First-principles data

At the hybrid DFT (HSE06) level, Na3Mn2AsO6 (C2/m) shows a computed smallest direct gap of 2.606 eV and a largest spin moment on one atom of 4.545 μB.

At the DFT (r2SCAN) level, MnFe4Pt3Pd4 (Pmmm) (remark: not the ground state) shows a formation energy of -0.28 eV per atom.